- CoLiCs2C6N6 in Fm-3m, neutral carbon vacancy (VC), 32-atom simulation cell, with respect to the elemental phases: HSE formation energy 2.8 eV
- SrRh2Sn2 in P4/nmm, neutral Sr vacancy, 30-atom cell, from the pure elements: PET-OMat-S (machine-learned potential) formation energy 3.2 eV
- Al2CoTa in P4/mmm, neutral aluminum antisite on the cobalt site (AlCo), 32-atom simulation cell, with respect to the elemental phases: HSE (remark: doubtful: it includes the strain energy of another functional's geometry) formation energy -0.2 eV
- ordered Ta0.5Nb0.5MoC in P3m1, neutral carbon vacancy (VC) (next to 3 Mo and 3 Ta), 24-atom simulation cell, with respect to the elemental phases: MS-B86bl (remark: doubtful: it includes the strain energy of another functional's geometry) formation energy 2.4 eV
- CdK2CsF5 in Immm, neutral cadmium vacancy (VCd), 36-atom simulation cell, with respect to the elemental phases: SevenNet-0 (machine-learned potential) formation energy 6.1 eV
- InAl3As2Sb2 in R3m, neutral Sb-on-Al antisite (next to 1 As and 3 Sb), 32-atom cell, from the pure elements: GGA-PBEsol (remark: doubtful) formation energy 1.9 eV
- ordered Hf0.25Ti0.75N in I4/mmm, neutral nitrogen vacancy (VN) (next to 2 Hf and 4 Ti), 32-atom simulation cell, with respect to the elemental phases: MS-B86bl (remark: doubtful: it includes the strain energy of another functional's geometry) formation energy 2.7 eV
- ordered Ga0.5Al0.5Te0.125Se0.875 in P3m1, neutral selenium vacancy (VSe) (site 7 of 7), 48-atom simulation cell, with respect to the elemental phases: HSE06+D3(BJ) (remark: doubtful: it includes the strain energy of another functional's geometry) formation energy 3.6 eV
- IrCoNi2Al4 in I4mm, neutral Al vacancy (site 1 of 2), 32-atom cell, from the pure elements: GGA-PBEsol formation energy 2.8 eV
- BiCd2AsO6 in Cmc2_1, neutral bismuth antisite on the cadmium site (BiCd), 40-atom simulation cell, with respect to the elemental phases: r²SCAN formation energy 1.9 eV
- LaCoGa6 in P4/mmm, neutral La-on-Co antisite, 32-atom cell, from the pure elements: PET-OMat-S (machine-learned potential) formation energy 3.1 eV
- Co5Ru3Si8 in R3, neutral cobalt vacancy (VCo) (next to 7 Si), 32-atom simulation cell, with respect to the elemental phases: r2SCAN+rVV10 (remark: doubtful: it includes the strain energy of another functional's geometry) formation energy 1.2 eV
- MgZr2Pt2 in P4/mbm, neutral Pt-on-Zr antisite, 30-atom cell, from the pure elements: HSE (remark: doubtful: it includes the strain energy of another functional's geometry) formation energy 1.1 eV
- V2NbTa3C3 in Cm, neutral carbon vacancy (Vac(C)) (next to 2 Nb, 3 Ta and 1 V), 27-atom simulation cell, with respect to the elemental phases: r2SCAN+SOC (remark: doubtful: it includes the strain energy of another functional's geometry) formation energy 2.9 eV
- rock-salt potassium hydride, neutral hydrogen vacancy (VH), K-rich environment, 32 atoms per supercell: DFT-LDA (remark: doubtful: it includes the strain energy of another functional's geometry) formation energy 0.6 eV
- Al3CuAgPt in Pmm2, neutral aluminum vacancy (VAl) (site 1 of 3), 24-atom simulation cell, with respect to the elemental phases: r2SCAN+SOC (remark: doubtful) formation energy 2.5 eV
- ordered InP0.125As0.375Sb0.5 in Pm, neutral arsenic antisite on the antimony site (AsSb) (site 4 of 4), 32-atom simulation cell, with respect to the elemental phases: PET-OMAD-S (machine-learned potential) formation energy -0.2 eV
- Cu4Sr2GeAs3 in P-4m2, neutral germanium antisite on the arsenic site (GeAs) (5-fold site), 30-atom simulation cell, with respect to the elemental phases: MACE-MPA-0 (machine-learned potential) formation energy 0.7 eV
- Mo2WSe6, neutral molybdenum antisite on the selenium site (MoSe) (next to 2 Mo and 1 W) in a sheet, 27-atom simulation cell, with respect to the elemental phases: PET-OMat-S (machine-learned potential) formation energy 4.9 eV
- Zn2RhLa6 in P-62m, neutral interstitial oxygen atom (O(i)), 27-atom simulation cell, with respect to the elemental phases: SCAN+rVV10 (remark: doubtful: it includes the strain energy of another functional's geometry) formation energy -5.6 eV
- ordered Cd0.4Zn0.6S in Cm, neutral sulfur vacancy (VS) (site 2 of 5), 30-atom simulation cell, with respect to the elemental phases: DFT-LDA (remark: doubtful: it includes the strain energy of another functional's geometry) formation energy 3.8 eV
- InTlNa2S4 in P2/m, neutral thallium vacancy (VTl), 32-atom simulation cell, with respect to the elemental phases: N12 (remark: doubtful: it includes the strain energy of another functional's geometry) formation energy 4.2 eV
- Ti5TaC4Si2 in P-3m1, neutral silicon vacancy (VSi), 48-atom simulation cell, with respect to the elemental phases: GGA-PBEsol formation energy 2.5 eV
- Hf3Fe2Ni in P4/mmm, neutral Ni vacancy, 24-atom cell, from the pure elements: MACE-MPA-0 (machine-learned potential) formation energy 1.6 eV
- Zn4Pt2Sr in P4_2/mnm, neutral strontium self-interstitial (Sr(i)), 28-atom simulation cell, with respect to the elemental phases: MACE-MPA-0 (machine-learned potential) formation energy 3.2 eV
- PdCu2 in I4/mmm, neutral Cu vacancy, 27-atom cell, Pd-rich: r²SCAN formation energy 0.9 eV
- AlZnPdTi in F-43m, neutral aluminum vacancy (VAl), 32-atom simulation cell, with respect to the elemental phases: MACE-MPA-0 (machine-learned potential) formation energy 1.5 eV
- NbTiY2Ge2 in P-4m2, neutral niobium antisite on the yttrium site (NbY), 24-atom simulation cell, with respect to the elemental phases: PET-OMAD-S (machine-learned potential) formation energy 1.2 eV
- Ru6NbHf5 in Immm, neutral hafnium vacancy (VHf) (site 2 of 3), 24-atom simulation cell, with respect to the elemental phases: r2SCAN-L (remark: doubtful: it includes the strain energy of another functional's geometry) formation energy 3.2 eV
- Al2Ga6NP7 in Cm, neutral aluminum vacancy (VAl) (site 2 of 2), 48-atom simulation cell, with respect to the elemental phases: TM (remark: doubtful: it includes the strain energy of another functional's geometry) formation energy 4.6 eV
- CdSnSe2 in P-1, neutral Sn interstitial, 24-atom cell, from the pure elements: rMS-RPBEl (remark: doubtful: it includes the strain energy of another functional's geometry) formation energy 2.4 eV
- SnPdS in Pca2_1, neutral tin antisite on the palladium site (SnPd), 24-atom simulation cell, with respect to the elemental phases: r²SCAN formation energy 2.0 eV